monoclinic BPON₂ (P2₁) | r2SCAN | enthalpy of formation: -1.3 eV per atom
BaRu2O4 (Pmmn), (121) surface | r2SCAN | surface energy γ: 0.9 J m-2